Computed values

Within r²SCAN, BiSbS₂Cl₂ [Pmc2₁] is found to have a volume of 27.0 A^3/atom.
Within r²SCAN, MoSiAs [P4/nmm] is found to have a volume of 15.4 A^3/atom.
HfPtSb [F4̄3m] was studied in r²SCAN, where its volume equals 21.8 A^3/atom.
ThPtSn [P63mc] was studied in r²SCAN, where its volume equals 24.5 A^3/atom.
Within GGA-PBE, Ta₃B₇ [P6/m] is found to have a volume of 9.5 A^3/atom.
Within r2SCAN+rVV10, K4Li2Hg2S5 [Fmm2] is found to have a volume of 26.4 A^3/atom.
RaCu2S2 [I4/mmm] was studied in HSEsol, where its volume equals 19.4 A^3/atom.
YOs2Si2 [I4/mmm] was studied in r²SCAN, where its volume equals 16.7 A^3/atom.
CsCdI₃ [P1̄] was studied in r2SCAN+rVV10, where its volume equals 41.5 A^3/atom.
TmOs2 [P63/mmc] was studied in GGA-PBE, where its volume equals 17.7 A^3/atom.
Within r²SCAN, Li8GaGe [R-3m] is found to have a volume of 16.0 A^3/atom.
LaGdCoAlO6 [P-1] was studied in r2SCAN+U, where its volume equals 10.7 A^3/atom.